| formula | space group | system | functional | remark | result | lab value |
|---|---|---|---|---|---|---|
| 2H-NbS2 | P63/mmc | - | rVV10 | - | lattice constant a 3.376 Å; lattice constant c 12.00 Å | a = 3.31, c = 11.89 Å (2H) |
| CuZnOS | P3m1 | (11-20) surface, 8.3 Å film | vdW-DF2 | - | density of states within about 0.2 eV of the Fermi level 0.546 states/eV per atom | - |
| monoclinic RbCl2F (010) | Cm | 9.2 Å film | GAM | - | electron affinity 3.5 eV | - |
| monoclinic Ba2Bi2O2Se3 | C2/m | - | r2SCAN | - | lattice constant a 14.04 Å; lattice constant b 4.202 Å; lattice constant c 9.919 Å | - |
| layered perovskite Sr2RuO4 | I4/mmm | P substituting for O (next to 1 Ru), 1 in 20 | LDA | doubtful: it includes the strain energy of another functional's geometry | substitution energy 6.2 eV | - |
| HgTlCl | P4/nmm | (100) surface, 8.7 Å film | TASK | - | electron affinity 2.6 eV | - |
| monoclinic gallium aluminum telluride (GaAl2Te3) | C2/m | ultrathin sheet, 2 layers | r2SCAN+D3(BJ) | - | calculated smallest direct gap 1.958 eV | - |
| rhombohedral magnesium nickel phosphide (MgNi4P2) | R-3m | (11-20) face, 7.5 Å film | LDA | doubtful: it includes the strain energy of another functional's geometry | surface energy 1.8 J/m² | - |